Nd4PdO7 (space group P-1) was studied in r²SCAN, where its G equals 58.5 GPa, its modulus of elasticity equals 154 GPa, its Poisson's coefficient ν equals 0.32, its D_calc equals 7.32 g/cc, its K equals 136 GPa and its universal elastic anisotropy (AU) equals 0.53.
Within r²SCAN, ScFeCo (space group Imma) is found to have a G of 65.9 GPa, a modulus of elasticity of 169 GPa, a Poisson's coefficient ν of 0.28, a D_calc of 6.21 g/cc, a K of 130 GPa and a universal elastic anisotropy (AU) of 0.44.
Sr8Sb5I (space group I-4) was studied in r²SCAN+rVV10, where its G equals 21.6 GPa, its modulus of elasticity equals 53.5 GPa, its Poisson's coefficient ν equals 0.24, its D_calc equals 4.79 g/cc, its K equals 33.7 GPa and its universal elastic anisotropy (AU) equals 0.25.
Within r²SCAN, NiRhIn2 (space group P4/mmm) is found to have a G of 43.9 GPa, a modulus of elasticity of 120 GPa, a Poisson's coefficient ν of 0.37, a D_calc of 10.3 g/cc, a K of 153 GPa and a universal elastic anisotropy (AU) of 2.8.
Within r²SCAN, Ca3MgGa3 (space group Cmcm) is found to have a G of 24.4 GPa, a modulus of elasticity of 61.2 GPa, a Poisson's coefficient ν of 0.25, a D_calc of 3.28 g/cc, a K of 41.1 GPa and a universal elastic anisotropy (AU) of 0.35.
YAu3Al2 (space group Cmmm) was studied in r²SCAN, where its G equals 53.5 GPa, its modulus of elasticity equals 140 GPa, its Poisson's coefficient ν equals 0.31, its D_calc equals 10.8 g/cc, its K equals 124 GPa and its universal elastic anisotropy (AU) equals 0.09.
rhodium(III) sulfide (Rh2S3) (space group R-3c) was studied in r²SCAN, where its G equals 80.3 GPa, its modulus of elasticity equals 205 GPa, its Poisson's coefficient ν equals 0.28, its D_calc equals 6.14 g/cc, its K equals 153 GPa and its universal elastic anisotropy (AU) equals 0.64. Experiment gives Rh2S3 (Pbcn) a density of 6.4 g/cm³ (298 K).
BaIn (space group I4/mmm) was studied in r²SCAN, where its G equals 13.7 GPa, its modulus of elasticity equals 35.0 GPa, its Poisson's coefficient ν equals 0.28, its D_calc equals 5.58 g/cc, its K equals 25.9 GPa and its universal elastic anisotropy (AU) equals 0.20.
Ca7Mg2N6 (space group C2/m) was studied in r²SCAN, where its G equals 45.9 GPa, its modulus of elasticity equals 116 GPa, its Poisson's coefficient ν equals 0.26, its D_calc equals 2.82 g/cc, its K equals 79.6 GPa and its universal elastic anisotropy (AU) equals 1.3.
Within r²SCAN, Ca3Mg4Au4 (space group Immm) is found to have a G of 21.1 GPa, a modulus of elasticity of 56.4 GPa, a Poisson's coefficient ν of 0.33, a D_calc of 6.61 g/cc, a K of 56.8 GPa and a universal elastic anisotropy (AU) of 0.82.
Sc4Ir7Si6 (space group Im-3m) was studied in r²SCAN, where its G equals 122 GPa, its modulus of elasticity equals 306 GPa, its Poisson's coefficient ν equals 0.25, its D_calc equals 10.9 g/cc, its K equals 204 GPa and its universal elastic anisotropy (AU) equals 0.01.
Within r²SCAN, BiZnF6 (space group P-31c) is found to have a G of 22.1 GPa, a modulus of elasticity of 51.8 GPa, a Poisson's coefficient ν of 0.17, a D_calc of 5.58 g/cc, a K of 23.5 GPa and a universal elastic anisotropy (AU) of 1.8.